According to DFT (PBE), rhombohedral Li2Ag4PtNi [R-3m] has a mean atomic volume of 15.6 Å³/atom. At the DFT (PBE) level, orthorhombic Ti2TaAl3 [Pmmm] (+2% biaxial strain in the (100) plane) shows a mean atomic volume of 17.0 Å³/atom. According to DFT (PBE), monoclinic Ge2Sb2Se2Te3 [Cm] (+4.5% biaxial strain in the (001) plane) has a mean atomic volume of 33.5 Å³/atom. According to CHGNet 0.3.0 (machine-learned potential), monoclinic ordered Si0.5Ge0.5 [Cm] (+3% biaxial strain in the (001) plane) has a mean atomic volume of 22.6 Å³/atom. According to MACE-MPA-0 (machine-learned potential), rhombohedral Hf5C2N3 [R-3m] (+2.4% biaxial strain in the (0001) plane) has a mean atomic volume of 12.3 Å³/atom. According to DFT-LDA, hexagonal TiAl (titanium aluminide) [P-6m2] (-3% biaxial strain in the (0001) plane) has a mean atomic volume of 15.1 Å³/atom. According to DFT (PBE), TaAl [P-6m2] has a mean atomic volume of 17.3 Å³/atom. According to MACE-MPA-0 (machine-learned potential), tetragonal Mg4CuO5 [I4/m] has a mean atomic volume of 9.6 Å³/atom.